[DD-PBE0 on HSE06 geometries] wurtzite GaN (P6_3mc), interstitial Ru atom, charge +1, spin 1/2, about Cs symmetry, nucleus: Ga with 4 N at 1.94 to 1.95 Å, 4.12 Å from the atom with the most spin, mean of 2 alike (remark: this charge is never the stable one; the isotropic part lacks core polarization): isotropic ⁶⁹Ga hyperfine coupling a = 28.6 MHz, axial ⁶⁹Ga hyperfine coupling b (A∥ = a + 2b) = 0.94 MHz
[r²SCAN on HSE06 geometries] beta-Ga2O3 (C2/m), C substituting for O paired with an interstitial Li atom, charge 0, spin 1/2, on the O site with 4 Ga at a mean 2.01 Å, about C1 symmetry, nucleus: Ga with 5 O at 1.92 to 2.12 Å and 1 C at 2.23 Å, 2.23 Å from the atom with the most spin (remark: this charge is never the stable one; the isotropic part lacks core polarization; in a test radical the isotropic part was over 25% off the all-electron value): isotropic ⁶⁹Ga hyperfine coupling a = 284 MHz, axial ⁶⁹Ga hyperfine coupling b (A∥ = a + 2b) = 27.6 MHz